formula; system; method; remark; widest opening diameter with the most weakly bound molecule removed [angstrom]; A_vdW/A_surface, with A_vdW the area covered by the molecules' van der Waals spheres; maximum gap diameter, d_max [angstrom]; average layer height above the surface, taken at the molecules' uppermost atoms [angstrom]
amorphous HfO2 with 6.7 OH per nm²; full inhibitor layer of pyrrole (bound by pyrrole + OH* → C4H4N* + H2O), 1.19 nm² cell, 3.3 molecules per nm²; r2SCAN+rVV10; "one patch of a glass that a learned potential made; the full layer is unfavourable at 200 °C and 100 Pa"; 4.8; 0.70; 3.3; 2.9